First-principles data

CHGNet 0.3.0 (machine-learned potential) predicts that KLaCrO<sub>4</sub> (Cmmm) (Amm2 site ordering, fraction of unlike pairs = 67%) has a volume of 14 Å³/atom.
PBEsol gives HfNi<sub>12</sub>Ga<sub>3</sub> (P4/mmm) a magnetic moment of 0.0 μB/atom.
PBE gives wurtzite InP (P63mc) (remark: doubtful: it includes the strain energy of another functional's geometry) an energy relative to the zinc blende structure of 5.99 meV/atom.
PBE gives TiNiCoAl (P4mm) (keeping the TiRhCoAl lattice) a resistivity times mean free path, ρλ (mean over directions) of 12.08 10⁻¹⁶ Ω m², a resistivity times mean free path, ρλ (in the basal plane) of 11.23 10⁻¹⁶ Ω m² and a resistivity times mean free path, ρλ (along c) of 14.23 10⁻¹⁶ Ω m².
PBEsol predicts that BAl<sub>2</sub>P<sub>2</sub>As (Imm2) has a density of 3.104 g/cm³, a mean distance to the nearest neighbour of 2.130 Å, a lattice constant a of 3.668 Å, a lattice constant b of 11.06 Å, a lattice constant c of 5.316 Å and a mean distance from the B site to its 4 nearest neighbours of 2.071 Å.
PBEsol predicts that Ge<sub>11</sub>Si (Cm) (under biaxial strain of +1% in the (010) plane, other dimensions fixed) has a mean distance to the nearest neighbour of 2.459 Å, a shortest distance from Si to its first shell of neighbours of 2.433 Å and a longest distance from Si to its first shell of neighbours of 2.439 Å.
LDA predicts that perovskite CaPdH3 (Pm-3m) has a calculated band gap of 0.0 eV.
HSE06 predicts that NaCl-type indium monoarsenide has a calculated band gap of 0.0 eV. In the lab, InAs (phase not stated) shows a band gap of 0.36 eV (300 K, thermal band gap).